{"compound": "a-Al₂O₃/a-In₃GaZn₂O₈ interface with a nearby oxygen vacancy", "system": "z = 2.1 Å into a-Al₂O₃ (z = 0 at interface 2), bonding neighbors: 2 Al", "method": "HISS", "remark": "one site in one model; shallow levels aren't counted; a lower structure may be missing", "q for E_VBM ≤ E_F ≤ E_CBM in a-In₃GaZn₂O₈ [e]": 2}